DFT results

Q: What does RPBE give for a near-interface Si dangling bond with three C neighbours in SiO₂ on the polar 4H-SiC surfaces (0.8 Å into the 4H-SiC from interface 1, the Si face, (0001), of 4H-SiC against SiO2, total charge 0, reaction: Si-H + NH3 → Si-NH2 + H2) (remark: one path at one site in one model; the bonds that change differ from those named; a higher saddle may be missing; not checked against measurements)?
A: The transition-state energy relative to the isolated neutral passivated site and gas-phase NH₃ is 2.92 eV.

Q: What does r2SCAN-D4//ωB97X-D3(BJ) give for the gas-phase dissociative ionization e⁻ + SiMe(SiH3) → Si(SiH3) + CH3⁺ + 2 e⁻ (remark: not checked against measurements)?
A: The thermodynamic threshold (T = 0 K) is 12.97 eV.

Q: What does PBE0-D3(BJ)//ωB97X-D3(BJ) give for gaseous Lu(OH) (name: hydroxolutetium) (remark: not checked against measurements)?
A: The first vertical ionization energy is 6.58 eV and the adiabatic ionization potential is 6.52 eV.

Q: What does ωB97M(2)//PBE0-D3(BJ) give for the gas-phase reaction CdH → Cd + H?
A: The BDE at 298 K is 77.3 kJ/mol.

Q: What does RPBE//rev-vdW-DF2 give for the reaction 1.321 TaSi2(s) + TaCl5(g) → 0.4643 Ta5Si3(s) + 5/4 SiCl4(g) (remark: this method missed its lab check, putting depositions too far uphill)?
A: The electronic energy change of the reaction, ΔE is -0.15 eV, the thermodynamic driving force as ΔG of reaction at 200 °C, each gas at 1 bar is -0.22 eV, the thermodynamic driving force as ΔG of reaction at 300 °C, each gas at 1 bar is -0.24 eV and the thermodynamic driving force as ΔG of reaction at 400 °C, each gas at 1 bar is -0.25 eV.

Q: What does r2SCAN give for ferroelectric Pca21-phase HfO₂ with uncompensated V_O (1.56% of O sites) ((111) film at 0% biaxial strain, Hf32O63 cell, uniform polarization reversal with the polar and spacer layers swapping roles) (remark: not checked against measurements)?
A: The energy of the polarization-reversed state with respect to the starting state, for a fixed dopant arrangement is 8.4 meV per formula unit and the switched charge density along c divided by two (P_s) is 52.6 μC/cm².

Task: estimate the optB86b-vdW on r2SCAN geometries result for Ru at an interstitial site in MoN (space group Pnma) (remark: not checked against measurements; the perfect host can distort, which makes this less sure).
Answer: heat of solution of Ru from bulk ruthenium 6.91 eV

Q: What does rev-vdW-DF2//r2SCAN+rVV10 give for the reaction SiH2(g) + Cl* → SiH2Cl* (insertion in a surface bond) at a surface Si atom that is rebonded to a step on chlorine-terminated Si(001)-2×1 surface with SB steps in the rebonded configuration (4.73 nm² supercell) (remark: not checked against measurements; a higher saddle may lie on the way)?
A: The activation energy from the adsorbed state is 1.10 eV.